rutile (TiO₂), Ni on the Ti site, M_tot = 0 μ_B at q = 0, M_tot = 1 μ_B at q = -1
functional: HSE06
remark: the same atoms are lower as another defect; the spin is unsure; depends on the cell's size; the host itself traps this carrier about as well
trap level Et − Ev (0/-1): 0.44 eV
trap depth Ec − Et (0/-1): 2.98 eV

Rh substituting for one Ru atom 0.8 Å beneath the stepped Ru(101̄5) surface
functional: BEEF-vdW on rescaled rev-vdW-DF2 geometries
remark: the same calculation in rev-vdW-DF2 missed its lab check on pure metals
E_f(Rh_Ru) with respect to solid Rh and Ru: -0.23 eV
segregation energy E_seg with respect to the same type of site at a depth of 3.9 Å (negative if this site is favoured): -0.23 eV